First-principles data

Formula & Space group & Method & Heat of formation [eV per atom] \\
\hline
BaAgAl$_3$ & I4mm, no. 107 & r2SCAN meta-GGA & -0.27 \\
SrZn2O3 & Immm & HSE06 hybrid DFT & -1.90 \\
Tl$_2$Mg$_{12}$Zn$_{12}$Te$_{13}$Se$_{13}$ & R3, no. 146 & HSEsol & -0.90 \\
WZnAl$_2$ & I4/mmm, no. 139 & r2SCAN meta-GGA & -0.15 \\